First-principles data

At the r²SCAN level, trigonal Cu$_{2}$Cd$_{2}$Ca$_{3}$As$_{4}$ (space group P$\bar{3}$m1, No. 164) shows a lattice constant a of 4.263 Å, a lattice constant c of 15.14 Å, a density of 5.378 g/cm³, a mean distance to the nearest neighbour of 2.692 Å, a shortest distance from Cd to its first shell of neighbours of 2.653 Å and a longest distance from Cd to its first shell of neighbours of 3.110 Å. According to SevenNet-0 (machine-learned potential), open-framework silicon (Si24) (space group Cmcm, No. 63) ((010) biaxial strain, ε$_{∥}$ = +1%, ε$_{⊥}$ = 0) has an energy relative to the unstrained cell of 2.132 meV/atom and a mean in-plane stress, positive in tension of 1.511 GPa.